Formula & Symmetry & Case & Functional & Result \\
\hline
monoclinic Ti12FeCo3 & C2/m & - & DFT-r2SCAN & DOS near E_F (about ±0.4 eV) 1.103 states/eV per atom \\
monoclinic LaY5Bi6 & C2/m & -2.4% uniaxial deformation along [100] & DFT-PBEsol & DOS near E_F (about ±0.4 eV) 0.182 states/eV per atom; ΔE vs. the undeformed cell 3.296 meV per atom; uniaxial stress (tension positive) -1.404 GPa \\
trigonal NbWZr2S8 & P3m1 & - & optB86b-vdW & DOS near E_F (about ±0.4 eV) 0.365 states/eV per atom \\
cubic FeAl12 & Im-3 & - & DFT-PBEsol & DOS near E_F (about ±0.4 eV) 0.349 states/eV per atom \\
Nb4Co3Ni3Cu2 & Pm & - & DFT-PBEsol & DOS near E_F (about ±0.4 eV) 1.226 states/eV per atom \\
hexagonal YNi4B & P6/mmm & - & DFT-PBEsol & DOS near E_F (about ±0.4 eV) 0.579 states/eV per atom \\
hexagonal Nb4GaC3 & P6_3/mmc & - & vdW-DF2 & DOS near E_F (about ±0.4 eV) 0.318 states/eV per atom \\
Ta2PtSiGe & I4/m & - & HSEsol & DOS near E_F (about ±0.4 eV) 0.388 states/eV per atom \\
rhombohedral Sr8Ir4Fe3Co & R3m & - & DFT-PBEsol & DOS near E_F (about ±0.4 eV) 0.866 states/eV per atom; spin polarization ratio near the Fermi energy -36.04 %; highest spin magnetic moment among all atomic sites 2.220 μB \\
cubic FeIr3 & Pm-3m & -1.6% uniaxial deformation along [001] & PBEsol+SOC & DOS near E_F (about ±0.4 eV) 1.094 states/eV per atom; highest spin magnetic moment among all atomic sites 2.219 μB; maximum absolute site-resolved orbital moment m_orb 0.097 μB \\
monoclinic Y4SiPTeSe & P2/m & - & DFT-PBEsol & DOS near E_F (about ±0.4 eV) 0.277 states/eV per atom \\
monoclinic BaVAs2O8 & C2/m & pressurized to 10 GPa & DFT-PBEsol & DOS near E_F (about ±0.4 eV) 0.208 states/eV per atom; spin polarization ratio near the Fermi energy 95.70 %; highest spin magnetic moment among all atomic sites 0.935 μB \\
orthorhombic PdCo2PtGe2 & Amm2 & pressurized to 4.5 GPa & DFT-HSE06 & DOS near E_F (about ±0.4 eV) 0.270 states/eV per atom; highest spin magnetic moment among all atomic sites 1.766 μB \\
orthorhombic Pd3Co2 & Cmmm & 120° spiral magnetic order & DFT-PBEsol & DOS near E_F (about ±0.4 eV) 1.653 states/eV per atom; highest spin magnetic moment among all atomic sites 1.693 μB; relative energy vs. the run started with all spins parallel 264.0 meV per Co atom \\
monoclinic HfZrTi2Te8 & P2/m & -0.75% uniaxial deformation along [100] & HSE06+D3(BJ) & DOS near E_F (about ±0.4 eV) 0.249 states/eV per atom \\
orthorhombic Fe5Al3 & Immm & - & DFT-PBEsol & DOS near E_F (about ±0.4 eV) 1.084 states/eV per atom; spin polarization ratio near the Fermi energy -13.75 %; highest spin magnetic moment among all atomic sites 2.168 μB \\